Computed values

With a learned potential, on a structure that the potential relaxed and DFT didn't, we obtain for BeCrF4 [Pnma] a V_MLIP (MLIP-relaxed geometry, not DFT-relaxed) of 12.02 Å³/atom, an E_f (MLIP energy and geometry, not DFT-relaxed) of -3.093 eV/atom and a machine-learned force field energy above the hull of competing phases (MLFF-optimised geometry, not optimised by DFT) of 23 meV per atom.